Computed values

Task: estimate the r2SCAN meta-GGA result for the (010) surface of Ba3Ir (Pnma).
Answer: surface energy per unit area 0.24 J m-2